Simulation summary

* Zr2Al3 in Fdd2: RPBE (remark: −0.95 eV and −0.60 eV on other faces) adsorption energy of H by RPBE -0.93 eV